- monoclinic TiYF₇ (#14): r2SCAN meta-GGA field gradient Vzz (Y) -4.99 ×10²¹ V/m², field gradient's asymmetry (Y) 0.34, field gradient Vzz (Ti) -0.84 ×10²¹ V/m², field gradient's asymmetry (Ti) 0.22, quadrupole coupling size (Ti) 5.02 MHz, highest NQR line (Ti) 1.07 MHz
- La2AgGa3Al4 (P-4m2): r2SCAN meta-GGA elastic constant (C11) 127 GPa, elastic constant (C12) 44.4 GPa, elastic constant (C13) 56.7 GPa, elastic constant (C33) 141 GPa, elastic constant (C44) 48.5 GPa, elastic constant (C66) 50.8 GPa